First-principles data

cubic BN, Ru in an interstitial position | r²SCAN (remark: the spin is unsure; a lower state may be missing) | local moment on the Ru atom (charge -1, in its PAW sphere): 0.66 μB
YAG (Y3Al5O12) (Ia-3d), interstitial Ru | r²SCAN (remark: the spin is unsure; a lower state may be missing) | local moment on the Ru atom (charge +5, in its PAW sphere): 1.94 μB | local moment on the Ru atom (charge +4, in its PAW sphere): 1.38 μB | local moment on the Ru atom (charge +3, in its PAW sphere): 0.78 μB | local moment on the Ru atom (charge +1, in its PAW sphere): 0.84 μB
zincblende BP, Ru in an interstitial position | r²SCAN (remark: the spin is unsure; a lower state may be missing) | local moment on the Ru atom (charge -1, in its PAW sphere): 0.40 μB
4H-SiC (P63mc), Ru on C's site, on the 2a site with 4 Si neighbours at a mean 1.89 Å | r²SCAN (remark: the spin is unsure) | local moment on the Ru atom (charge +3, in its PAW sphere): 0.82 μB | local moment on the Ru atom (charge +2, in its PAW sphere): 1.34 μB | local moment on the Ru atom (charge +1, in its PAW sphere): 0.77 μB | local moment on the Ru atom (charge -1, in its PAW sphere): 0.03 μB